{"formula": "non-crystalline HfO2 with 6.7 F atoms per square nanometre", "case": "reaction Hf(acac)* + F* + Hacac(g) → Hf(acac)2* + HF(g) at a top Hf atom (originally bonded to 5 F and 1 O), cell area 1.19 nm²", "xc": "HSE06-D3(BJ)//r2SCAN+rVV10", "remark": "not checked against measurements; a state may be metastable; crowded by its periodic images; one patch of a glass that a learned potential made; the surface is metastable, as it has a lower form", "ΔE_uptake of the ligand [eV]": -0.23}
{"formula": "non-crystalline AlF3", "case": "reaction Al* + F* + Al(CH3)3(g) → Al(CH3)* + AlF(CH3)2(g) at a top Al atom (originally bonded to 5 F), cell area 1.39 nm²", "xc": "RPBE//r2SCAN+rVV10", "remark": "not checked against measurements; one site of one small amorphous model", "ΔE_uptake of the ligand [eV]": -0.25}